formula & symmetry & system & theory & remark & result \\
\hline
La-doped layered hexagonal Ga$_{0.75}$Sc$_{0.25}$N (8.33% of cation sites, layers held flat) & - & σ = 0, single SQS configuration, Ga$_{32}$Sc$_{12}$La$_{4}$N$_{48}$ & HSE06 on r2SCAN+rVV10 geometries & not checked against measurements & VBM position with the wurtzite VBM as zero, anion-aligned 0.50 eV; E$_{CBM}$ − E$_{CBM}$(wurtzite), aligned at the anions -0.17 eV \\
Cu/Cu(1 ML)/Ta(110) with the overlayer pseudomorphic, single adatom & - & - & r2SCAN+rVV10 & the added element's arrangement is assumed & nearest-neighbor Cu distance at the saddle point of the minimum-barrier hop 2.32 Å; saddle-point height over the outermost atom of the clean surface, lowest-energy hopping path 0.24 Å; Bader charge at the transition state for the most favourable hop -0.32 e; absolute Hirshfeld spin moment of the adatom at the saddle point of the easiest hop 0.00 Bohr magnetons \\
cubic diamond (C) & - & substitutional O atom, charge -1, spin 1/2, about Cs symmetry, nucleus: O with 2 C at 1.39 Å, part of the defect, 2.03 Å from the atom with the most spin & DD-PBE0 on HSE06 geometries & - & isotropic hyperfine parameter a for ¹⁷O -21.1 MHz; anisotropic ¹⁷O hyperfine coupling constant b (A∥ = a + 2b) -14.4 MHz; ¹⁷O C$_{Q}$ -12.5 MHz; Voronoi atomic spin population ρ 0.096 electrons \\
monoclinic HfO2 & P21/c & interstitial Ru, in its lowest form at each charge & r2SCAN & the spin is unsure; the supercell may bias an open shell's anisotropy; not checked against measurements & lowest principal elastic dipole moment at charge +2 and E$_{F}$ = E$_{v}$ (positive sign: defect expands the lattice) 4.9 eV; middle eigenvalue of the elastic dipole tensor, charge state +2, E$_{F}$ at the valence band maximum (positive for lattice expansion) 13.8 eV; maximum principal elastic dipole, charge +2, E$_{F}$ − E$_{VBM}$ = 0 (positive for expansion) 18.4 eV \\